Simulation summary

The etch step (*O)3Si(OH) + HF(g) + H2O(g) → (*O)3SiF + H2O(g) + H2O(g) (HF replacing OH, with H2O as the proton's relay) on amorphous SiO$_{2}$ (4.1 OH/nm²) (Si site with initial Si–O bond lengths of 1.59, 1.61, 1.64 and 1.65 Å, cell area 1.45 nm²) was studied in transition-state theory on RPBE//r2SCAN+rVV10 (remark: r2SCAN+rVV10 missed its lab check on barriers; one patch of a glass that a learned potential made; one site of one small amorphous model; the surface is metastable, as it has a lower form), where its common logarithm of the elementary-step rate constant in s⁻¹ at 25 °C, referenced to the adsorbed state equals -11.0, its common logarithm of the elementary-step rate constant in s⁻¹ at 250 °C, referenced to the adsorbed state equals -1.3 and its common logarithm of the elementary-step rate constant in s⁻¹ at 600 °C, referenced to the adsorbed state equals 3.9. The reaction Si-H* + SiH3(NSi2H6) → Si-SiH3* + disilazane (ligand exchange on a hydrogen-ended surface) on H-terminated Si(100)-(2×1) with one H per dimer atom (calculated in a cell of 1.18 square nanometers) was studied in transition-state theory on HSE06-D3(BJ)//r2SCAN+rVV10 with a CCSD(T) cluster correction (remark: not checked against measurements), where its decadic logarithm of the unimolecular rate constant (s⁻¹) for reaction of the adsorbed complex at 300 °C equals -4.3 and its decadic logarithm of the unimolecular rate constant (s⁻¹) for reaction of the adsorbed complex at 400 °C equals -1.9. Within transition-state theory on RPBE//r2SCAN+rVV10, the reaction GeH3* + H* → GeH2* + H2(g) (elimination from an adsorbed fragment; the group's H leaves with the other site's H) at neighbouring atoms of two dimers in one row (Ge-GeH3 and Ge-H) on Si(001)-(2×1):H surface, apart from the reacting sites (cell cross-section 2.36 nm² parallel to the surface) (remark: not checked against measurements) is found to have a log10 of k in 1/s for the activated step at a temperature of 400 °C of -0.2, a log10 of k in 1/s for the activated step at a temperature of 600 °C of 3.3, a log10 of k in 1/s for the activated step at a temperature of 800 °C of 5.4 and a log10 of k in 1/s for the activated step at a temperature of 1000 °C of 6.9.